Simulation summary

Q: What does harmonic transition-state theory on optB88-vdW//rev-vdW-DF2 give for the reaction Ru(cyclo[CH2CHCHCHCHCH])* → Ru* + cyclo[CH2CHCHCHCHCH]* on Ru(0001) precovered with 9.8 O per nm² (periodic surface cell of 1.02 square nanometres) (remark: the same calculation in rev-vdW-DF2 missed its lab check on clean surfaces' barriers; the barrier may be too high, as the path starts above the reactants' lowest state; the layer rearranges into a higher form than its reference, and a lower one may exist; DFT didn't follow the whole path)?
A: The log10 k_fwd (s⁻¹) at 200 °C is -18.5, the log10 k_fwd (s⁻¹) at 300 °C is -13.3 and the log10 k_fwd (s⁻¹) at 400 °C is -9.7.

Q: What does HSE06 + transition-state theory with a kT/h prefactor give for a Si dangling bond (backed by three Si, a model of the Pb1 centre) near the interface of Si(001)/Si4O5N2 interface (1.0 Å into the Si from interface 2, total charge 0, reaction: Si-H + H2O → Si-OH + H2) (remark: one path at one site in one model; the bonds that change differ from those named; not checked against measurements)?
A: The log10(kf/s⁻¹) with zero-point energy correction at 125 °C is -9.8 and the log10(kf/s⁻¹) with zero-point energy correction at 400 °C is -0.3.

Q: What does r2SCAN give for a Zn atom (bonded to 5 O; 2.73 Å from the defect) at an O vacancy holding one H (charge +1; as H on metal; the missing O was bonded to 1 In and 2 Ga; nearest metals Ga at 1.9 Å, Ga at 2.1 Å, In at 2.3 Å, Zn at 2.8 Å and Zn at 3.1 Å) in amorphous InGaZnO4 (remark: such values missed their lab check; a learned potential made the glass; includes a lasting rearrangement of the glass)?
A: The ⁶⁷Zn quadrupolar coupling constant C_Q is 13.6 MHz and the asymmetry parameter η of the electric field gradient tensor is 0.72.

Task: estimate the vdW-DF2 result for adsorbed N2O on bare Ta(110) (coverage 0.81 per nm², reacted: split into N2 (on Ta) and O (on Ta), 1 N-O bond opened) (remark: the same calculation in r2SCAN+rVV10 missed its lab check; other products may be lower).
Answer: reactive adsorption energy from the gas (negative if exothermic) -7.06 eV

Q: What does r²SCAN-D4//ωB97X-D3(BJ) give for the gas-phase dissociative electron attachment e⁻ + Hf(MeCp)Me → Hf(MeCp) + CH3⁻ (remark: not checked against measurements)?
A: The Eth (thermochemical, 0 K) is 3.11 eV.

Q: What does rev-vdW-DF2 give for the elementary reaction Ta(CH3C(CH2)CH3)(CH3)3Cl* → Ta(CH3)3Cl* + CH3C(CH2)CH3* on the Al termination of Al3Ta(110) (remark: this method puts whole depositions too far uphill)?
A: The reaction energy relative to isolated adsorbed species, without coadsorbate interactions is -1.17 eV.

Q: What does r2SCAN give for fcc Ag symmetric tilt Σ5 (310)/[001] GB with Ga solute (1 solute atom per 1.07 nm²) (remark: this method missed its lab check)?
A: The solute binding energy at the most stable site relative to a substitutional site in bulk Ag, negative if bound is -0.27 eV.

Task: estimate the r²SCAN on r²SCAN+rVV10 geometries result for a surface Si atom (bonded to 4 Ni and Si, and to Si of the adsorbate; 0.1 Å above the adsorbate-free surface's top heavy atom) beside reacted SiCl4 (split into Cl3Si (on Ni and Si) and Cl (on Si)) on pristine (010) facet of Pnma NiSi (smallest lattice constant b) (θ = 0.89 nm⁻²) (remark: the thin slab distorts; the surface is metastable, as it has a lower form; other products may be lower).
Answer: Bader charge on Si in the ground state 0.51 e and q_Bader(Si) with the core hole (hole charge included) -0.72 e

Task: estimate the r²SCAN on r²SCAN+rVV10 geometries result for a Mg atom (bonded to 6 C, and to 2 O of the surface) of intact adsorbed MgCp2 on amorphous HfO2 bearing 6.7 OH groups per square nanometer (θ = 0.84 nm⁻²) (remark: one small patch, and a learned potential made the glass; partly dissociated, with a bond stretched by over 18%).
Answer: Bader charge on Mg in the ground state 1.68 e, q_Bader(Mg) with the core hole (hole charge included) 2.16 e and screening electrons gained by the adsorbate with the core hole (Bader count, which overstates charge transfer) 0.16

Task: estimate the r²SCAN ΔSCF on r²SCAN+rVV10 geometries result for a Cl atom (in AlCl; bonded to Al) of the adsorbed product of the step O-H* + O-AlMeCl* → (O)2AlCl* + CH4 (earlier: AlMe2Cl monomer binds at O-H and loses Me as CH4) on hydroxylated (0001) surface of α-Al2O3 with a bridging OH density of 15.3 nm⁻² (θ = 0.73 nm⁻²) (remark: not checked against measurements; the product may have lower forms).
Answer: core-level Cl 2p3/2 binding-energy shift (relative to Cl bonded to Al in gaseous AlMe2Cl) -2.13 eV, initial-state part of the Cl 2p3/2 shift (relative to Cl bonded to Al in gaseous AlMe2Cl) -1.35 eV and final-state (screening) part of the Cl 2p3/2 shift (relative to Cl bonded to Al in gaseous AlMe2Cl) -0.78 eV

Q: What does r²SCAN ΔSCF on r²SCAN+rVV10 geometries give for a C atom (in C3H9Si; bonded to 3 H and Si; one of 3 alike) of reacted SiMe3Cl (split into C3H9Si (on O) and Cl (on Ti)) on bare anatase TiO2(101) (coverage 0.86 per nm²) (remark: not checked against measurements; other products may be lower)?
A: The C 1s core-level shift with respect to C bound to 3 H and Si in gaseous trimethylchlorosilane is -0.84 eV, the initial-state part of the C 1s shift (relative to C bonded to 3 H and Si in gaseous SiMe3Cl) is 0.42 eV and the final-state (screening) part of the C 1s shift (relative to C bonded to 3 H and Si in gaseous SiMe3Cl) is -1.26 eV.

Task: estimate the ωB97M-V//ωB97X-D3(BJ) result for the electron-impact fragmentation of C2F4 gas into the cation C2F3⁺ and the atomic anion F⁻ (parent molecule: tetrafluoroethylene) (remark: not checked against measurements; a ground state's spin is unsure).
Answer: Eth (thermochemical, 0 K) 12.03 eV